Computed values

PBE+D3(BJ) gives a sheet of Ga2TeS (remark: doubtful) a VBM depth below vacuum of 5.32 eV.

DFT (LDA) predicts that TiSi in Cmmm has a N(E) within ~0.2 eV of EF of 0.603 states/eV per atom.